Q: What does HSE06 hybrid DFT give for a (110)-oriented surface of PtGe2 (platinum digermanide) [Pnnm] (slab thickness = 16.9 Å)?
A: The work function Φ is 4.41 eV.